DFT results

Sr2NI in R-3m, S substituting for N, 1 in 7; DFT-PBEsol (remark: doubtful); total spin moment per cell 0.379 Bohr magnetons; maximum atom-resolved spin moment 0.010 Bohr magnetons
NaFeO2 in C2/m, Ba at the Na position (BaNa), 1-in-8 replacement; DFT-PBEsol (remark: doubtful: the moment doesn't fit the electron count, so bands are partly filled on this k-mesh); total spin moment per cell 0.538 Bohr magnetons; maximum atom-resolved spin moment 3.877 Bohr magnetons
monoclinic BiVO4, Sn at the Bi position (Sn_Bi), 1-in-4 replacement; DFT-PBEsol (remark: doubtful: the moment doesn't fit the electron count, so bands are partly filled on this k-mesh); total spin moment per cell 0.768 Bohr magnetons; maximum atom-resolved spin moment 0.219 Bohr magnetons
MgO, N at the O position (NO), 1-in-16 replacement; DFT-PBE; total spin moment per cell 1 Bohr magnetons; maximum atom-resolved spin moment 0.762 Bohr magnetons
Ge3SiO8 in C2, In substituting for Ge (site 2 of 2), 1 in 6; DFT-PBE; total spin moment per cell 1 Bohr magnetons; maximum atom-resolved spin moment 0.327 Bohr magnetons
InGa4AlSb6 in P3m1, neutral Sb vacancy (site 1 of 6), 36-atom cell; DFT-r2SCAN (remark: doubtful); total spin moment per cell 0.002 Bohr magnetons; maximum atom-resolved spin moment 0.000 Bohr magnetons
Ga2AlP2As in P3m1, C substituting for As, 1 in 4; DFT-PBE (remark: doubtful); total spin moment per cell 0.197 Bohr magnetons; maximum atom-resolved spin moment 0.020 Bohr magnetons
Sn2S3Se in Imm2, Al substituting for Sn (next to 5 S and 1 Se), 12.5% Al; DFT (LDA) (remark: doubtful); total spin moment per cell 0.048 Bohr magnetons; maximum atom-resolved spin moment 0.014 Bohr magnetons
NaCl-type RbBr, S at the Br position (SBr), x_S = 25%; SCAN; total spin moment per cell 1 Bohr magnetons; maximum atom-resolved spin moment 0.479 Bohr magnetons
Li3Cl2Br in C2/m, Te at the Br position (TeBr), 1-in-5 replacement; optB88-vdW; total spin moment per cell 1 Bohr magnetons; maximum atom-resolved spin moment 0.623 Bohr magnetons
TiNbCo3Al3 in R-3m, Mn at the Co position (MnCo), 1-in-12 replacement; DFT-PBEsol (remark: doubtful); total spin moment per cell 1.576 Bohr magnetons
CsFeS2 in Imm2, P at the S position (PS) (6-fold site), 1-in-16 replacement; PW91; total spin moment per cell 0.999 Bohr magnetons; maximum atom-resolved spin moment 2.802 Bohr magnetons
GaAlP2 in R3m, neutral vacancy on the P sublattice (VP) (next to 1 Al and 3 Ga), 28-atom simulation cell; rSCAN; total spin moment per cell 1 Bohr magnetons; maximum atom-resolved spin moment 0.089 Bohr magnetons
Mo2S2SeTe, Fe at the Mo position (FeMo) (next to 3 S, 2 Se and 1 Te) in a sheet, x_Fe = 8.33%; DFT-PBE; total spin moment per cell 2 Bohr magnetons; maximum atom-resolved spin moment 1.251 Bohr magnetons
Ga2Al3P3As2 in Imm2, neutral P self-interstitial (P_i), 30-atom simulation cell; DFT-PBEsol (remark: doubtful: the moment doesn't fit the electron count, so bands are partly filled on this k-mesh); total spin moment per cell 0.571 Bohr magnetons; maximum atom-resolved spin moment 0.076 Bohr magnetons
Ga2AlN3 in P3m1, C substituting for N (site 1 of 6), 5.56% C; DFT-PBEsol (remark: doubtful: the moment doesn't fit the electron count, so bands are partly filled on this k-mesh); total spin moment per cell 0.744 Bohr magnetons; maximum atom-resolved spin moment 0.173 Bohr magnetons
SnF4 in I4/mmm, Al at the Sn position (AlSn), 1-in-5 replacement; r2SCAN+D3(BJ)-ATM; total spin moment per cell 1 Bohr magnetons; maximum atom-resolved spin moment 0.258 Bohr magnetons
Mg3S2Se in P3m1, Au at the Mg position (AuMg) (next to 3 S and 1 Se), 1-in-12 replacement; DFT-PBEsol (remark: doubtful); total spin moment per cell 0.908 Bohr magnetons; maximum atom-resolved spin moment 0.245 Bohr magnetons
GeBiInTe4, Pb substituting for Bi in a sheet, under +1% of biaxial strain in its plane, 1 in 4; r2SCAN+rVV10 (remark: doubtful: the moment doesn't fit the electron count, so bands are partly filled on this k-mesh); total spin moment per cell 0.554 Bohr magnetons; maximum atom-resolved spin moment 0.043 Bohr magnetons
BeO in P4_2/mnm, N at the O position (NO), x_N = 12.5%; PBE+D3; total spin moment per cell 1 Bohr magnetons; maximum atom-resolved spin moment 0.661 Bohr magnetons
ZrVF6 in I4/mmm, neutral Zr-on-V antisite, 32-atom cell; RPBE; total spin moment per cell 1 Bohr magnetons; maximum atom-resolved spin moment 2.592 Bohr magnetons
HfZr2TiO8 in I-4, neutral vacancy on the Zr sublattice (VZr) (4-fold site), 24-atom simulation cell; DFT-PBE; total spin moment per cell 4 Bohr magnetons; maximum atom-resolved spin moment 0.472 Bohr magnetons
ZnCr2O4 in I41/amd, neutral O vacancy, 28-atom cell; DFT-PBE; total spin moment per cell 0.001 Bohr magnetons; maximum atom-resolved spin moment 2.791 Bohr magnetons
Hf3ZrO8 in P-4m2, Ta at the Zr position (TaZr), 1-in-4 replacement; revPBE; total spin moment per cell 1 Bohr magnetons; maximum atom-resolved spin moment 0.693 Bohr magnetons